Computed values

Within transition-state theory on r²SCAN+rVV10, an isolated Ag adatom on strained Cu(100) (in-plane ε$_{xx}$ = ε$_{yy}$ = −1.5%) (remark: not checked against measurements) is found to have a jump rate per path along the easiest diffusion direction at 25 °C of 310000 s⁻¹, a jump rate per path along the easiest diffusion direction at 100 °C of 7.4e+06 s⁻¹, a jump rate per path along the easiest diffusion direction at 250 °C of 2.8e+08 s⁻¹ and a jump rate per path along the easiest diffusion direction at 400 °C of 2.1e+09 s⁻¹. an isolated Co atom adsorbed on Ta(110) covered by two pseudomorphic Nb overlayers was studied in transition-state theory on PBEsol with r²SCAN+rVV10's prefactor (remark: not checked against measurements; functionals disagree on its spin; the added element's arrangement is assumed), where its jump rate per path along the easiest diffusion direction at 25 °C equals 51000 s⁻¹, its jump rate per path along the easiest diffusion direction at 100 °C equals 1.7e+06 s⁻¹, its jump rate per path along the easiest diffusion direction at 250 °C equals 8.9e+07 s⁻¹ and its jump rate per path along the easiest diffusion direction at 400 °C equals 8.1e+08 s⁻¹. a Cl monomer on Au(100) was studied in transition-state theory on PBEsol with r²SCAN+rVV10's prefactor (remark: the same calculation in r2SCAN+rVV10 missed its lab check on barriers), where its jump rate per path along the easiest diffusion direction at 25 °C equals 9.8e+09 s⁻¹, its jump rate per path along the easiest diffusion direction at 100 °C equals 3.1e+10 s⁻¹ and its jump rate per path along the easiest diffusion direction at 250 °C equals 1.1e+11 s⁻¹. Within transition-state theory on RPBE with r²SCAN+rVV10's prefactor, a single Ta adatom on Al(111) under 3% of biaxial compression (remark: not checked against measurements; the adatom is metastable, as it's lower once it enters or rearranges the surface) is found to have a jump rate per path along the easiest diffusion direction at 25 °C of 580 s⁻¹, a jump rate per path along the easiest diffusion direction at 100 °C of 53000 s⁻¹, a jump rate per path along the easiest diffusion direction at 250 °C of 9e+06 s⁻¹ and a jump rate per path along the easiest diffusion direction at 400 °C of 1.6e+08 s⁻¹. Within transition-state theory on PBEsol, a Rh adatom on a pseudomorphic monolayer of Co on Rh(111) (remark: not checked against measurements; a lower site may have been missed; it's partly embedded in the top layer; the added element's arrangement is assumed) is found to have a jump rate per path along the easiest diffusion direction at 25 °C of 1.2e+08 s⁻¹, a jump rate per path along the easiest diffusion direction at 100 °C of 9.4e+08 s⁻¹, a jump rate per path along the easiest diffusion direction at 250 °C of 1e+10 s⁻¹ and a jump rate per path along the easiest diffusion direction at 400 °C of 3.8e+10 s⁻¹. an In monomer on Mg(0001) was studied in transition-state theory on RPBE with r²SCAN+rVV10's prefactor (remark: the same calculation in r2SCAN+rVV10 missed its lab check on barriers; only a scale, as the barrier is under 3 kT), where its jump rate per path along the easiest diffusion direction at 25 °C equals 5.8e+11 s⁻¹, its jump rate per path along the easiest diffusion direction at 100 °C equals 6.1e+11 s⁻¹, its jump rate per path along the easiest diffusion direction at 250 °C equals 6.5e+11 s⁻¹ and its jump rate per path along the easiest diffusion direction at 400 °C equals 6.7e+11 s⁻¹. Within transition-state theory on r²SCAN+rVV10 with PBEsol's prefactor, a Nb monomer on Ru(10-10) (remark: this method missed its lab check on barriers; the slab's magnetism may be an artefact) is found to have a jump rate per path along the easiest diffusion direction at 25 °C of 7.4e+07 s⁻¹, a jump rate per path along the easiest diffusion direction at 100 °C of 6.9e+08 s⁻¹, a jump rate per path along the easiest diffusion direction at 250 °C of 8.9e+09 s⁻¹ and a jump rate per path along the easiest diffusion direction at 400 °C of 3.6e+10 s⁻¹. Within transition-state theory on PBEsol, a single Hf adatom on Mo(100) (remark: the same calculation in r2SCAN+rVV10 missed its lab check on barriers; probably depends on the cell's size) is found to have a jump rate per path along the easiest diffusion direction at 25 °C of 6.8e-05 s⁻¹, a jump rate per path along the easiest diffusion direction at 100 °C of 0.14 s⁻¹, a jump rate per path along the easiest diffusion direction at 250 °C of 870 s⁻¹ and a jump rate per path along the easiest diffusion direction at 400 °C of 110000 s⁻¹. Within transition-state theory on RPBE with PBEsol's prefactor, a Ta monomer on Pd(100) (remark: the same calculation in r2SCAN+rVV10 missed its lab check on barriers; the adatom is metastable, as it's lower once it enters or rearranges the surface; the program warned about an electronic state; the slab's magnetism may be an artefact) is found to have a jump rate per path along the easiest diffusion direction at 25 °C of 8.3e-20 s⁻¹, a jump rate per path along the easiest diffusion direction at 100 °C of 1.8e-13 s⁻¹, a jump rate per path along the easiest diffusion direction at 250 °C of 3.2e-06 s⁻¹ and a jump rate per path along the easiest diffusion direction at 400 °C of 0.032 s⁻¹. a single W adatom on two layers of pseudomorphic Pt on Ir(111) was studied in transition-state theory on RPBE with r²SCAN+rVV10's prefactor (remark: not checked against measurements; the added element's arrangement is assumed; only a scale, as the barrier is under 3 kT), where its jump rate per path along the easiest diffusion direction at 400 °C equals 2.2e+11 s⁻¹. a W monomer on Ag(100) was studied in transition-state theory on PBEsol with r²SCAN+rVV10's prefactor (remark: the same calculation in r2SCAN+rVV10 missed its lab check on barriers), where its jump rate per path along the easiest diffusion direction at 25 °C equals 0.061 s⁻¹, its jump rate per path along the easiest diffusion direction at 100 °C equals 33 s⁻¹, its jump rate per path along the easiest diffusion direction at 250 °C equals 42000 s⁻¹ and its jump rate per path along the easiest diffusion direction at 400 °C equals 2.2e+06 s⁻¹. Mn₁ on 3% biaxially strained (tensile) monolayer WS$_{2}$ was studied in transition-state theory on PBEsol with r²SCAN+rVV10's prefactor (remark: the same calculation in r2SCAN+rVV10 missed its lab check on barriers; a closer site of lower spin may have been missed; functionals disagree on its spin), where its jump rate per path along the easiest diffusion direction at 25 °C equals 610000 s⁻¹, its jump rate per path along the easiest diffusion direction at 100 °C equals 1.3e+07 s⁻¹, its jump rate per path along the easiest diffusion direction at 250 °C equals 4.6e+08 s⁻¹ and its jump rate per path along the easiest diffusion direction at 400 °C equals 3.2e+09 s⁻¹. Within transition-state theory on r²SCAN+rVV10 with PBEsol's prefactor, a single Ag adatom on 1.5% biaxially tensile-strained Pt(111) (remark: not checked against measurements; the slab's magnetism may be an artefact; only a scale, as the barrier is under 3 kT) is found to have a jump rate per path along the easiest diffusion direction at 400 °C of 1.6e+11 s⁻¹. Within transition-state theory on rev-vdW-DF2, Ga_1 on clean RuAl(110) (remark: the same calculation in r2SCAN+rVV10 missed its lab check on barriers) is found to have a jump rate per path along the easiest diffusion direction at 25 °C of 18000 s⁻¹, a jump rate per path along the easiest diffusion direction at 100 °C of 950000 s⁻¹, a jump rate per path along the easiest diffusion direction at 250 °C of 9e+07 s⁻¹ and a jump rate per path along the easiest diffusion direction at 400 °C of 1.1e+09 s⁻¹. Within transition-state theory on RPBE with r²SCAN+rVV10's prefactor, a Cr monomer on W(110) (remark: the same calculation in r2SCAN+rVV10 missed its lab check on barriers; functionals disagree on its spin) is found to have a jump rate per path along the easiest diffusion direction at 25 °C of 150000 s⁻¹, a jump rate per path along the easiest diffusion direction at 100 °C of 4.3e+06 s⁻¹, a jump rate per path along the easiest diffusion direction at 250 °C of 2e+08 s⁻¹ and a jump rate per path along the easiest diffusion direction at 400 °C of 1.7e+09 s⁻¹. Within transition-state theory on HSE06//r²SCAN+rVV10 with r²SCAN+rVV10's prefactor, one Pb adatom on a single-layer h-BN sheet (remark: the same calculation in r2SCAN+rVV10 missed its lab check on barriers; only a scale, as the barrier is under 3 kT) is found to have a jump rate per path along the easiest diffusion direction at 250 °C of 8.6e+10 s⁻¹ and a jump rate per path along the easiest diffusion direction at 400 °C of 1.7e+11 s⁻¹.